formula; symmetry; theory; theoretical mismatch between the optical gap and 3.1 eV [eV]
Mg3PN; Pm-3m; derived from G0W0 with the Wannier-Mott model (from r2SCAN); 0.28
SrBePH; P4/nmm; derived from G0W0 with the Bethe-Salpeter equation (from r2SCAN); 1.01